1. Ge, hydrogen-vacancy pair (H_{i}–V_{Ge}), S = 1/2 center of roughly Cs symmetry in charge state 0, lattice constants from experiment: PBEsol on HSE06 geometries (remark: probably depends on the cell's size; sensitive to the k-mesh) net spin on all the Ge atoms 0.98 electrons, net spin on all the H atoms 0.02 electrons
2. clean (-111) face of ZrO2 in the monoclinic phase, C atom (in C12H29N3Ta; bonded to 2 H, N and C; one of 4 alike) of reacted Ta(NtBu)(NEt2)3 (split into C12H29N3Ta (on O and Zr) and C4H10N (on Zr)), 0.56 nm⁻² coverage: r²SCAN ΔSCF on r²SCAN+rVV10 geometries (remark: not checked against measurements; other products may be lower) core-level C 1s binding-energy shift (relative to C bonded to 2 H, N and C in gaseous Ta(NtBu)(NEt2)3, a mean over 6 such atoms) 0.35 eV, initial-state part of the C 1s shift (relative to C bonded to 2 H, N and C in gaseous Ta(NtBu)(NEt2)3, a mean over 6 such atoms) 1.29 eV, final-state (screening) part of the C 1s shift (relative to C bonded to 2 H, N and C in gaseous Ta(NtBu)(NEt2)3, a mean over 6 such atoms) -0.94 eV
3. W(110)/a-Al2O3/W(110) MIM structure with 6.2 added oxygen atoms per nm², H on O's site (1.5 Å into the amorphous Al2O3 from the electrode's outer plane; nearest its centre are H at 0.0 Å, W at 1.8 Å and Al at 1.8 Å) in a stack: PBEsol on r²SCAN geometries (remark: atoms' shifts narrowly missed their lab check; one small model of the interface; the stack has a lower, rebuilt form; includes a wider rearrangement of the stack; atoms move off their sites) initial-state W 4f binding-energy shift caused by the defect (mean over 2 atoms 3.4 Å from the defect's centre) 0.14 eV, initial-state Al 2p binding-energy shift caused by the defect (one atom 3.4 Å from the defect's centre) 0.22 eV
4. TaN (space group No. 187), (10-10) cleavage with B replacing N atoms at the fracture plane, WC-type structure, 2.95 B per nm² or 1 per 4 primitive cells of the plane, charge-neutral cell, cleaved between atomic planes 1.70 Å apart into N- and Ta-terminated sides, with B on the relaxed Ta-terminated side: r2SCAN (remark: r2SCAN probably overstates the clean faces' magnetism) Bader charge of B -1.32 e, shortest B-Ta distance 2.176 Å, height of B above the outermost host atom 0.26 Å
5. α-cristobalite SiO2(101) surface with 4.9 single silanol groups per nm², loss peak (mostly the Si-O stretch of O bonded to Hf and Si) in the infrared difference spectrum (after less before, reacting groups only, field normal to the surface, 20 cm-1 line width) of the step O-Hf(NEtMe)(OH)2* + H2O → O-Hf(OH)3* + HNEtMe (earlier: Hf(NEtMe)4 binds at O-H and loses NEtMe as HNEtMe, then H2O replaces the grafted group's NEtMe with OH, releasing HNEtMe (twice)), slab model with a cell area of 1.6 nm²: r²SCAN+rVV10 (remark: such values missed their lab check in r2SCAN+rVV10; the product may have lower forms) harmonic wavenumber 1063 cm-1
6. zircon (ZrSiO4), phosphorus on the oxygen site: HSE06 (remark: an unsure finite-size correction; the host's gap may be too narrow; not checked against measurements) transition level above valence band (+7/+5) 1.77 eV, transition level below conduction band (+7/+5) 4.69 eV
7. amorphous In-Zn oxide (In:Zn = 5:1), In atom (bonded to 6 O at 2.12 to 2.32 Å), defect-free, quenched sample 5: LAK on r²SCAN geometries (remark: such values missed their lab check, which had only other elements; a learned potential made the glass) quadrupole coupling C_Q of ¹¹⁵In -144 MHz
8. diamond (C), nitrogen-arsenic pair (N_{C}–As_{C}), charge +1, spin 1/2, about Cs symmetry, nucleus: As with 1 N at 1.71 Å and 3 C at 1.77 to 1.78 Å, part of the defect, 2.71 Å from the atom with the most spin: HSE06 (remark: the isotropic part lacks core polarization; in a test radical the isotropic part was over 25% off the all-electron value) principal ⁷⁵As hyperfine value (smallest in size) 1.02 MHz, principal ⁷⁵As hyperfine value (middle in size) -1.54 MHz, principal ⁷⁵As hyperfine value (largest in size) -4.45 MHz
9. ordered Hf0.5Zr0.5O2 (space group No. 7), lanthanum-carbon pair (La_{Hf}–C_{O}), polar orthorhombic phase, Hf and Zr in alternate (001) planes, charge +1, at a 4-fold site of O, C1 symmetry, local vibrational mode: the only one: PBEsol at r²SCAN's lattice (remark: its lab check passed, but had no case like this) harmonic wavenumber 881 cm-1
10. amorphous Ga-Zn oxide (Ga:Zn = 1:5), Ga atom (bonded to 4 O at 1.82 to 1.87 Å), defect-free, quenched sample 7: r²SCAN with semicore states (remark: such values missed their lab check; a learned potential made the glass; the sign means little, as η is near 1) quadrupole coupling C_Q of ⁷¹Ga -8.8 MHz
11. gallium zinc oxide (amorphous, 1 Ga per 2 Zn), Zn atom (neighbours O at 1.96, 1.97, 2.02 and 2.06 Å; nearest metal Zn at 2.86 Å; 3.05 Å from the defect) at interstitial H (charge +1; as a hydroxyl; nearest metals Zn at 2.3 Å, Zn at 2.4 Å, Ga at 2.6 Å, Zn at 2.7 Å and Zn at 3.1 Å): r2SCAN (remark: not checked against measurements; a learned potential made the glass; includes a lasting rearrangement of the glass; without the cell's charged background, about 0.2 eV higher per unit of positive charge; with the core hole its sign may differ) initial-state Zn 1s binding-energy shift (relative to its element's mean in the defect-free film) 0.17 eV, initial-state Zn 1s binding-energy shift (relative to the same atom without the defect) 0.20 eV
12. zinc-blende AlP (space group F-43m), La on Al's site, neutral: HSE06 (partly with r²SCAN force constants) + T-matrix and Boltzmann transport (remark: the same calculation in r2SCAN missed its lab check; from a small supercell, whose images affect the defect strongly) threshold defect concentration (lowering the lattice thermal conductivity at 300 K by 10%) 2.8e+18 cm⁻³, threshold defect concentration (lowering the lattice thermal conductivity at 300 K by 50%) 4.7e+19 cm⁻³
13. aqueous cleavage of the Si-As bond of SiH2(OH)-AsH2 (a cluster model of arsenic-doped silicon) by F⁻ with NH4⁺, 3 more waters included explicitly, 1 mol dm⁻³ etchant with its components already associated, proceeds associatively: PBE0-D3(BJ)/SMD//B3LYP-D4 (remark: this method missed its lab check) Gibbs energy of the reactant complex relative to the separated reactants (25 °C) 14.9 kJ/mol, Gibbs energy of the first transition state relative to the separated reactants (Si-F forms, 25 °C) 40.9 kJ/mol, Gibbs energy of the first intermediate relative to the separated reactants (adduct, 25 °C) 28.6 kJ/mol, Gibbs energy of the second transition state relative to the separated reactants (Si-As breaks, 25 °C) 36.6 kJ/mol, Gibbs energy of the second intermediate relative to the separated reactants (with the bond broken and a new group on the center, 25 °C) 22.7 kJ/mol, Gibbs energy of the third transition state relative to the separated reactants (H transfer, 25 °C) 23.3 kJ/mol
14. Pt2Si (space group No. 139), rearranged defect originating from C_Pt: r2SCAN (remark: a host atom left its site as it relaxed) relaxation volume (216-site supercell) -6.0 Å³, distance from the defect atom to the nearest Si atom 1.90 Å, distance from the C defect atom to the center of the site where it began 0.78 Å, Bader charge of the C defect atom -1.93 e
15. Ge–F bond cleavage in Ge(OH)3-F by H3PO4 in aqueous solution, 3 additional explicit water molecules, 1 M etchant, associative mechanism: PBE0-D3(BJ)/SMD//B3LYP-D4 (remark: this method missed its lab check) Gibbs energy barrier at 25 °C (largest rise from the reactants or any minimum reached first) 40.8 kJ/mol, log10 of the Eyring rate per bond in s⁻¹ (25 °C, 1 mol/L of etchant) 5.6
16. reaction AlH2(N(CH3)3)* → AlH2* + N(CH3)3* on Al/Cu-terminated η2-CuAl(001) (axes b < c < a): harmonic transition-state theory on rev-vdW-DF2 (remark: this method missed its lab check on barriers) log10 of the forward rate constant in s⁻¹ (200 °C) 5.8, log10 of the forward rate constant in s⁻¹ (300 °C) 7.2, log10 of the forward rate constant in s⁻¹ (400 °C) 8.2, log10 of the backward rate constant in s⁻¹ (300 °C, per site at unit coverages) 6.8
17. perfect crystal of C11b MoSi2, uniaxial tension normal to (103) at 0 K, lateral lattice fixed, no shear, minimal cell (slip suppressed): PBEsol (remark: not checked against measurements) ideal tensile strength (the highest normal stress) 41.2 GPa
18. initially bare CoSi2(111), ending in a Si-Co-Si trilayer, after adsorbing 8.2 N per nm², reaction NH3(g) → N(surface) + 3/2 H2(g), 1.10 nm² cell: r²SCAN+rVV10 (remark: not checked against measurements; a rebuilt layer, which a real surface needn't reach) mean reaction energy (from zero up to this coverage) -0.14 eV
19. amorphous form of In2O3, O atom (bonded to 4 In; 2.50 Å from the defect) at interstitial H (charge -1; as a hydroxyl; nearest metals In at 2.5 Å, In at 2.6 Å, In at 2.6 Å, In at 2.7 Å and In at 3.0 Å): r2SCAN (remark: such values missed their lab check; a learned potential made the glass; it may ionize in a larger cell; metals trap two of the electrons, and in HSE06 such forms are almost never as stable as charge +1; includes a lasting rearrangement of the glass) quadrupole coupling C_Q of ¹⁷O -2.05 MHz, field-gradient asymmetry η 0.62
20. hexafluorobutadiene adsorbed on bare monoclinic HfO2(001), coverage 0.95 per nm², reacted: split into C4F4 (on Hf and O) and 2 × F (on Hf), 2 C-F bonds opened: rev-vdW-DF2//r²SCAN+rVV10 (remark: not checked against measurements; the surface is metastable, as it has a lower form; other products may be lower) reactive adsorption energy from the gas (negative if exothermic) -5.02 eV
21. ZnO (space group No. 186), Sn replacing Zn at a screw-type threading dislocation with a c-type Burgers vector, pure screw, b = [0001] along its own line, minimum-energy core found, single defect in a cell 10.4 Å long along the line: HSE06 on r²SCAN geometries (remark: not checked against measurements) most stable charge state (at the core, Fermi level at mid-gap) 2 e, most stable charge state (in the bulk, Fermi level at mid-gap) 2 e, transition level above the bulk valence band (+2/0, at the core) 2.04 eV, transition level above the bulk valence band (+2/+1, in the bulk) 2.29 eV
22. the gas-phase protolysis B(CH3)(NH2)2 + NH3 → B(NH2)3 + CH4: r²SCAN-D4//ωB97X-D3(BJ) reaction enthalpy at 298 K -73.7 kJ/mol
23. rock salt Al0.75Sc0.25N with P on 4.17% of the anion sites, fully relaxed, single Al36Sc12P2N46 SQS: r2SCAN (remark: not checked against measurements) lattice constant a 4.226 Å
24. the gas-phase dissociative electron attachment e⁻ + VHEt3 → VHEt2 + C2H5⁻: CCSD(T)//ωB97X-D3(BJ) (remark: not checked against measurements; some of this molecule's thresholds have a large triples correction) thermochemical threshold energy at 0 K 2.19 eV
25. bare Si0.5Ge0.5(100), with buckled dimers (p(2×2)), C atom (bonded to 3 H and N; one of 2 alike) of intact adsorbed HNMe2, coverage 0.82 per nm²: r²SCAN ΔSCF on r²SCAN+rVV10 geometries (remark: one random arrangement of the alloy) core-level C 1s binding energy (from the vacuum level of the adsorbate-free surface, calibrated to one measured line) 291.36 eV
26. Mo (space group No. 229), ordered substitutional alloy with Mn occupying 1/16 of the Mo sites, Mo15Mn cell in Pm-3m, no net charge: r2SCAN (remark: good to about 1 Å³) volume change per Mn atom (from the pure host) -1.8 Å³
27. aqueous conversion of [Zr(C3H6NO3)(OH)3(H2O)] (distorted octahedral, singlet, ligand bound by 1 amine N and 1 carboxyl O, protonated at alcohol O) to [Zr(C3H6NO3)(OH)3(H2O)2] (octahedral, singlet, ligand bound by 1 carboxyl O, protonated at alcohol O), balanced by liquid water; ligand, in any protonation state: L-serinate: LC-ωPBE-D3(BJ)/SMD//B3LYP-D4 with no outer waters (remark: not checked against measurements) standard Gibbs energy change at 25 °C 21.3 kJ/mol
28. gallium zinc oxide (amorphous, 1 Ga per 1 Zn), O atom (bonded to 1 Ga and 2 Zn; 1.69 Å from the defect) at interstitial H (charge +1; as a hydroxyl; nearest metals Zn at 2.2 Å, Zn at 2.5 Å, Ga at 2.7 Å, Zn at 2.7 Å and Ga at 2.8 Å): HSE06 on r²SCAN geometries (remark: such values missed their lab check; a learned potential made the glass; includes a lasting rearrangement of the glass) quadrupole coupling C_Q of ¹⁷O -4.46 MHz
29. pristine (110) face of RuO2, ordered monolayer of the sulfonic acid C4H10O3S (R-SO3H → RSO3* + H*, R = butyl, H* on a surface anion): r²SCAN+rVV10 on rev-vdW-DF2 geometries (remark: not checked against measurements; r2SCAN+rVV10's magnetism here may be an artefact; a small difference, which magnifies errors; at one density or more, without spin, though the layer may be magnetic) reaction energy per added molecule (on going from 2.55 to 3.40 per nm², negative if favourable) -1.3 eV
30. indium zinc oxide (amorphous, 1 In per 1 Zn), Zn atom (bonded to 4 O; 3.68 Å from the defect) at an O vacancy holding one H (charge +1; as H on metal; the missing O was bonded to 1 In and 2 Zn; nearest metals Zn at 1.7 Å, Zn at 1.9 Å, In at 2.2 Å, Zn at 3.3 Å and Zn at 3.5 Å): r2SCAN (remark: not checked against measurements; a learned potential made the glass; without the cell's charged background, about 0.2 eV higher per unit of positive charge; with the core hole its sign may differ) initial-state Zn 1s binding-energy shift (relative to its element's mean in the defect-free film) 0.47 eV, initial-state Zn 1s binding-energy shift (relative to the same atom without the defect) 0.12 eV
31. indium zinc oxide (amorphous, 1 In per 2 Zn), Zn atom (neighbours O at 1.95, 2.03, 2.03 and 2.09 Å; nearest metal Zn at 2.86 Å; 3.27 Å from the defect) at an O vacancy (charge +2; the missing O was bonded to 1 In and 3 Zn; nearest metals Zn at 1.6 Å, Zn at 2.2 Å, Zn at 2.2 Å, In at 3.2 Å and In at 3.3 Å): r2SCAN (remark: such values missed their lab check; a learned potential made the glass; includes a lasting rearrangement of the glass) quadrupole coupling C_Q of ⁶⁷Zn -11.9 MHz, field-gradient asymmetry η 0.80
32. bare Pt(111) surface, ordered monolayer of the alcohol C18H38O (R-OH → RO* + ½ H2, R = octadecyl), grafting density 5 molecules/nm², 1 per simulation cell: optB88-vdW on rev-vdW-DF2 geometries (remark: not checked against measurements; noisy by about 0.05 eV) work function of the uncoated surface 5.99 eV